[TASK] interstitial hydrogen near the interface of SiO₂ with Si₀.₅Ge₀.₅(001) pseudomorphically strained to Si, 0.4 Å into the amorphous SiO2 from interface 2, bonded to 1 Si at charge +1, bonded to 1 Si at charge -1 (remark: one site in one model; its rebonding leaves an atom further out short of a bond; the same calculation in HSE06 missed its lab check): ε(0/-1) − E_VBM, Si₀.₅Ge₀.₅ = 0.28 eV